Computed values

| formula | case | method | remark | log10[Dd (cm²/s)] across [-110] at T = 300 °C |
|---|---|---|---|---|
| the W vacancy on Si/W-terminated C11b WSi2(110) | ideal cut | RPBE + transition-state theory with r2SCAN vibrations | the same calculation in r2SCAN missed its lab check on pure metals' adatoms; its lowest form is Si vacancy plus Si on W's site; may not be converged with the cell's size; this ideal face wouldn't be stable in equilibrium | -21.9 |